Simulation summary

Calculations on enargite Cu3AsS4 with DFT-PBE yield a formation energy of -0.21 eV/atom. As measured, it has a formation enthalpy of -179 kJ/mol (enargite, 298.15 K).
With DFT (r2SCAN), we obtain for KBi2FeO6 (space group P21) a theoretical VBM–CBM gap of 0.77 eV.